Compound; Symmetry; Case; Method; WF [eV]
rhombohedral Ca2Al3Ge; R-3m; (01-15) surface; DFT-r2SCAN; 3.37
cubic LiPt3; Pm-3m; (221) surface; DFT-r2SCAN; 4.71
trigonal Ba3O2Br; P-3m1; (01-12) surface; DFT-r2SCAN; 2.48
tetragonal Ti8NiZn3; P4/mmm; (110) surface, no spin; DFT-r2SCAN; 4.23
monoclinic HfTe3; P2_1/m; (10-2) surface; DFT (LDA); 4.98
tetragonal Sn3Te; P4/mmm; (100) surface; r²SCAN+rVV10; 3.90
monoclinic Zr2TiN2; C2/m; (010) surface; DFT-r2SCAN; 3.37
orthorhombic Ho3Co4Ga4; Immm; (101) surface; DFT-r2SCAN; 3.11
Ta4AlC3; P63/mmc; (10-12) surface; DFT-PBEsol; 3.89
rhombohedral Mn5Pd10In4Sb; R-3m; (0001) surface; DFT-r2SCAN; 4.84
orthorhombic Ca3Ni4Ge4; Immm; (121) surface, no spin; DFT-r2SCAN; 3.45
ZrPd2; I4/mmm; (001) surface; DFT-r2SCAN; 4.49
tetragonal Ta2Cu; I4/mmm; (102) surface; DFT-r2SCAN; 4.23
TiRh2Cu; P4/mmm; (221) surface; DFT-r2SCAN; 4.39
tetragonal TbNi2Ge2; I4/mmm; (105) surface, no spin; DFT-r2SCAN; 3.90
orthorhombic Li3Sr2Sn5; Ibam; (130) surface; DFT-r2SCAN; 3.01
Nb6AuSb; Pm-3; (111) surface; DFT-r2SCAN; 3.95
rhombohedral Ta6Nb; R-3; (11-20) surface; r²SCAN+rVV10; 4.19
HfPd2; I4/mmm; (110) surface; DFT-r2SCAN; 4.18
hexagonal YMg2Cu9; P6_3/mmc; (0001) surface; DFT-r2SCAN; 3.56
monoclinic Sc4N; C2/c; (24-1) surface; DFT-r2SCAN; 3.06
monoclinic Ba3Mg2Bi4; C2/m; (20-1) surface; r²SCAN+rVV10; 2.64
Pd3S4; Fd-3m; (111) surface; RPBE; 4.90
hexagonal LaTaSi3; P6_3/mmc; (21-30) surface; DFT-r2SCAN; 4.07